Calculated properties

Q: What does DFT-r2SCAN give for dizirconium carbide (Zr2C) [Pnma, #62]?
A: The formation energy per atom is -0.7 eV per atom.

Task: estimate the r²SCAN+rVV10 result for CsRb2ScI6 [R3].
Answer: formation energy per atom -1.6 eV per atom

Q: What does r²SCAN+rVV10 give for RbBaPaSe4 [I4mm, #107]?
A: The formation energy per atom is -1.8 eV per atom.

Task: estimate the r²SCAN+rVV10 result for Rb4PbGe3Br12 [Im-3m, #229].
Answer: formation energy per atom -1.2 eV per atom

Q: What does r²SCAN+rVV10 give for Sr3LaBi4Cu2O12 [P1, #1]?
A: The formation energy per atom is -2.0 eV per atom.

Q: What does DFT-r2SCAN give for Mg4Pd3Ga [P4/mmm, #123]?
A: The formation energy per atom is -0.6 eV per atom.

Task: estimate the DFT-r2SCAN result for Cu3Sb(PO4)4 [Pm].
Answer: formation energy per atom -1.7 eV per atom

Task: estimate the r²SCAN+U result for K2PtNp3O12 [R-3m, #166].
Answer: formation energy per atom -2.4 eV per atom

Q: What does r²SCAN+rVV10 give for C8H7IO [Cc, #9]?
A: The formation energy per atom is -0.1 eV per atom.

Q: What does DFT-r2SCAN give for La7Co2Zn2 [Cmmm, #65]?
A: The formation energy per atom is -0.1 eV per atom.

Task: estimate the DFT-r2SCAN result for Hf2TiRh4As4 [Pm, #6].
Answer: formation energy per atom -0.9 eV per atom

Q: What does DFT-r2SCAN give for Y2Pt4Al3Sn [P-4m2]?
A: The formation energy per atom is -1.1 eV per atom.